According to r2SCAN, HfTa₅Nb₄ (P4/mmm) has an imaginary part of the interband dielectric function at 3 eV of 16 and an imaginary part of the interband dielectric function at 5 eV of 20.
At the r2SCAN level, Mg3Cu8In (R3m) shows an imaginary part of the interband dielectric function at 3 eV of 8.1 and an imaginary part of the interband dielectric function at 5 eV of 4.6.
At the r2SCAN level, Hf8CN4 (R-3m) shows an imaginary part of the interband dielectric function at 3 eV of 11 and an imaginary part of the interband dielectric function at 5 eV of 5.4.
At the r2SCAN level, NiRu₂Ga₃ (Cmmm) shows an imaginary part of the interband dielectric function at 3 eV of 12 and an imaginary part of the interband dielectric function at 5 eV of 5.9.